First-principles data

Within DFT (PBE), the (010) As2Ga3P surface (Imm2, #44) (11.8 Å thick) is found to have a surface energy σ of 0.58 J m-2.
A neutral Ge vacancy in GeTi3O8 (C2/m) (48-atom cell) was studied in WC, where its computed widest band gap in the vicinity of the Fermi level equals 1.892 eV and its computed occupied-unoccupied gap equals 0.000 eV.
Within HSE06@PBE, ordered K0.5Li0.5TaO3 (R3, #146) is found to have a computed widest band gap in the vicinity of the Fermi level of 4.787 eV and a computed occupied-unoccupied gap of 4.787 eV.
the (11-20) RhRu surface (R-3m, #166) (6.7 Å thick) was studied in DFT (r2SCAN), where its work function φ equals 4.34 eV.